Simulation summary

* purple gold (space group Fm-3m), aluminum-on-gold-site plus gold monovacancy pair: r2SCAN (remark: not checked against measurements) pair binding energy (Au vacancy and Al on Au's site, positive if bound) 0.05 eV
* Hf-doped 2H-WSe2 monolayer (free-standing) with Hf replacing W and a neighbouring adsorbed H atom: r2SCAN+rVV10 (remark: the same atoms are lower as another defect; not checked against measurements) pair binding energy (neutral pair from neutral constituents, positive if bound) 1.45 eV